Calculated properties

When gaseous BMeF2 (name: difluoro(methyl)borane) is calculated with binary-encounter-Bethe (BEB) theory on G0W0 levels//ωB97X-D3(BJ) (remark: this method missed its lab check), the peak total electron-impact ionization cross section is 6.62 Å².